perovskite cell of 8 CaTiO3 units with 1 of its titanium atoms replaced by carbon, zero stress, P1, pseudocubic a ≤ b ≤ c by r2SCAN+rVV10 (remark: this method missed its lab check; the cell is polar, so this may be a frozen ferroelectric's response) => soft-mode frequency along a 103 cm-1, soft-mode frequency along b 117 cm-1, soft-mode frequency along c 87 cm-1, soft-mode share of the ionic permittivity along a 0.14, soft-mode share of the ionic permittivity along b 0.32, soft-mode share of the ionic permittivity along c 0.21
perovskite SrTiO3 with 4 Ba for Sr in 8 formula units, one quasi-random cell, (111) film clamped to the lattice of SrRuO3, space group Cc, pseudocubic axes a ≤ b ≤ c by DFT-PBEsol (remark: the same calculation in r2SCAN+rVV10 missed its lab check; for one orientation of the dopants; the cell is polar, so this may be a frozen ferroelectric's response; r2SCAN+rVV10 missed a lab check of how strain shifts anatase's soft mode; omits the quantum motion that keeps real SrTiO3 non-polar) => soft-mode frequency along a 136 cm-1, soft-mode frequency along b 136 cm-1, soft-mode frequency along c 97 cm-1, soft-mode share of the ionic permittivity along a 0.30, soft-mode share of the ionic permittivity along b 0.30, soft-mode share of the ionic permittivity along c 0.21
8-formula-unit BaZrO3 perovskite supercell with 1 Nb substituted for Zr and 1 N for O, lowest-energy configuration found, zero stress, space group P4, pseudocubic axes with a ≤ b ≤ c by DFT-PBEsol (remark: the same calculation in r2SCAN+rVV10 missed its lab check) => soft-mode frequency along a 100 cm-1, soft-mode frequency along b 100 cm-1, soft-mode frequency along c 117 cm-1, soft-mode share of the ionic permittivity along a 0.26, soft-mode share of the ionic permittivity along b 0.26, soft-mode share of the ionic permittivity along c 0.34
BaZrO3 (perovskite, 8 f.u.) with Y-for-Zr substitution (×2) and O vacancy (×1), minimum-energy configuration among those tried, full stress relaxation, space group 25, pseudocubic axes a ≤ b ≤ c by r2SCAN+rVV10 (remark: this method missed its lab check; the cell is polar, so this may be a frozen ferroelectric's response) => soft-mode frequency along a 97 cm-1, soft-mode frequency along b 115 cm-1, soft-mode frequency along c 133 cm-1, soft-mode share of the ionic permittivity along a 0.23, soft-mode share of the ionic permittivity along b 0.23, soft-mode share of the ionic permittivity along c 0.15
(001) rs-MgO/rs-ZnO SL, 2/2 cation-layer repeat, stress σ = 0, SG P4/nmm, axes a_pc ≤ b_pc by DFT (LDA) (remark: the same calculation in r2SCAN+rVV10 missed its lab check) => soft-mode frequency along a 307 cm-1, soft-mode frequency along b 307 cm-1, soft-mode frequency along c 243 cm-1, soft-mode share of the ionic permittivity along a 0.75, soft-mode share of the ionic permittivity along b 0.75, soft-mode share of the ionic permittivity along c 0.39
superlattice of alternating (001) layers of anatase TiO2 and GeO2, 5/1 periodicity in cation planes, stress-free I-4m2 structure, ideal anatase frame with a ≤ b by r2SCAN+rVV10 (remark: this method missed its lab check) => soft-mode frequency along a 261 cm-1, soft-mode frequency along b 261 cm-1, soft-mode frequency along c 389 cm-1, soft-mode share of the ionic permittivity along a 0.54, soft-mode share of the ionic permittivity along b 0.54, soft-mode share of the ionic permittivity along c 0.84